Computed values

crystal & system & functional & remark & isotropic ²⁹Si hyperfine coupling a [MHz] & axial ²⁹Si hyperfine coupling b (A∥ = a + 2b) [MHz] \\
\hline
4H-CSi & Si–F complex (Si_C–F_i), 4H polytype, charge 0, spin 1/2, on the hexagonal site of C, about Cs symmetry, nucleus: Si with 3 C at 1.87 to 1.88 Å and 1 Si at 2.18 Å, 2.18 Å from the atom with the most spin, mean of 2 alike & HSE06 & this charge is never the stable one; the isotropic part lacks core polarization & -4.46 & -2.99 \\